Computed values

SrBa2Si6(0 1 0) surface (C2/m), 4.0 Å film | PBEsol | mean distance to the nearest neighbour 2.680 Å | distance between the film's outermost nuclei 2.579 Å | shortest distance between two atoms 2.282 Å
wurtzite gallium arsenide(10-10) surface, 13.8 Å film | PBEsol | mean distance to the nearest neighbour 2.424 Å | distance between the film's outermost nuclei 12.03 Å | shortest distance between two atoms 2.360 Å
aluminum nitride, sheet | PBE | mean distance to the nearest neighbour 1.805 Å | height between the outermost atoms 0.000 Å | mean distance from Al to its 3 nearest neighbours 1.805 Å
MoSi2-type CuHf2(0 0 1) surface (I4/mmm), 16.8 Å film | PBE | mean distance to the nearest neighbour 2.822 Å | distance between the film's outermost nuclei 14.47 Å | shortest distance between two atoms 2.785 Å
lithium indium telluride(11-20) surface (P3m1), 9.2 Å film | PBE | mean distance to the nearest neighbour 2.731 Å | distance between the film's outermost nuclei 7.802 Å | shortest distance between two atoms 2.653 Å
alpha-titanium trichloride (R-3), sheet, 1 layer | PBE+D3(BJ) | mean distance to the nearest neighbour 2.415 Å | height between the outermost atoms 2.825 Å | lattice constant a 5.957 Å
CuZrSi2(1 0 0) surface (P4/nmm), 5.5 Å film | PBEsol | mean distance to the nearest neighbour 2.476 Å | distance between the film's outermost nuclei 3.722 Å | shortest distance between two atoms 2.314 Å
ordered AlP0.2As0.8(11-20) surface (R3m), 6.0 Å film | PBE | mean distance to the nearest neighbour 2.432 Å | distance between the film's outermost nuclei 4.524 Å | shortest distance between two atoms 2.334 Å
Nb2CN(11-20) surface (R-3m), 7.8 Å film | PBEsol | mean distance to the nearest neighbour 2.098 Å | distance between the film's outermost nuclei 6.346 Å | shortest distance between two atoms 2.072 Å
ScGe (Cmcm), (001) surface, 9.3 Å film | PBEsol | mean distance to the nearest neighbour 2.643 Å | distance between the film's outermost nuclei 7.819 Å | shortest distance between two atoms 2.518 Å
YKS2(11-20) surface (R-3m), 6.1 Å film | r2SCAN | mean distance to the nearest neighbour 2.776 Å | distance between the film's outermost nuclei 4.500 Å | shortest distance between two atoms 2.591 Å
NbZrHfN3(1 1 0) surface (I4mm), 4.5 Å film | PBEsol | mean distance to the nearest neighbour 2.186 Å | distance between the film's outermost nuclei 2.482 Å | shortest distance between two atoms 2.144 Å
CrNaSe2, (11-20) film, about 8 Å thick (on the ordered crystal's own axes), with Hg for the outermost Na | PBE | mean distance to the nearest neighbour 2.602 Å | height between the outermost atoms 8.337 Å | distance from a replaced site to the nearest atom of the rest of the film 3.682 Å
CaNi2Si2 (I4/mmm), (100) surface, 6.0 Å film | PBE | mean distance to the nearest neighbour 2.405 Å | distance between the film's outermost nuclei 4.142 Å | shortest distance between two atoms 2.218 Å
silica(0 1 0) surface (Cc), 13.2 Å film | PBE | mean distance to the nearest neighbour 1.593 Å | distance between the film's outermost nuclei 12.10 Å | shortest distance between two atoms 1.535 Å
lead bromide (P63mc), sheet, 1 layer | rev-vdW-DF2 | mean distance to the nearest neighbour 3.057 Å | height between the outermost atoms 3.418 Å | lattice constant a 4.390 Å
AlB2N2P(1 0 0) surface (Imm2), 5.3 Å film | PBEsol | mean distance to the nearest neighbour 1.622 Å | distance between the film's outermost nuclei 4.694 Å | shortest distance between two atoms 1.482 Å
α-sodium metavanadate(0 0 1) surface (C2/c), 8.3 Å film | PBEsol | mean distance to the nearest neighbour 1.819 Å | distance between the film's outermost nuclei 7.888 Å | shortest distance between two atoms 1.623 Å
ordered WS1.5Se0.5 (Cm), sheet, 1 layer | PBE+D3(BJ) | mean distance to the nearest neighbour 2.429 Å | height between the outermost atoms 3.309 Å | lattice constant a 3.190 Å | lattice constant b 5.520 Å
VTiO4(1 0 0) surface (Cmmm), 12.9 Å film | PBEsol | mean distance to the nearest neighbour 1.832 Å | distance between the film's outermost nuclei 12.55 Å | shortest distance between two atoms 1.736 Å
cubic silver oxide(1 1 1) surface (Pn-3m), 8.3 Å film | PBE | mean distance to the nearest neighbour 2.089 Å | distance between the film's outermost nuclei 6.874 Å | shortest distance between two atoms 2.058 Å
SnGe2Se3(11-20) surface (P3m1), 4.0 Å film | PBEsol | mean distance to the nearest neighbour 2.596 Å | distance between the film's outermost nuclei 2.239 Å | shortest distance between two atoms 2.563 Å
ZnWO4 (C2/c), sheet, 1 layer | rVV10 | mean distance to the nearest neighbour 1.869 Å | height between the outermost atoms 4.499 Å | lattice constant a 4.830 Å | lattice constant b 4.844 Å
cobalt(II) oxide, (001) film, about 12 Å thick, with Mn for the outermost Co | PBEsol | mean distance to the nearest neighbour 2.082 Å | height between the outermost atoms 10.81 Å | distance from a replaced site to the nearest atom of the rest of the film 2.097 Å